Task: estimate the r²SCAN-D4//ωB97X-D3(BJ) result for gaseous BH(NMe3) (name: hydrido(trimethylamine)boron) (remark: a ground state's spin is unsure).
Answer: ΔE(singlet → triplet) excluding zero-point energy -0.16 eV

Task: estimate the r²SCAN-D4//ωB97X-D3(BJ) result for gaseous Ir(CO)2⁺ (singlet, cation of: dicarbonyliridium) (remark: a ground state's spin is unsure; the ion may have a lower form).
Answer: ΔE(singlet → triplet) excluding zero-point energy 0.40 eV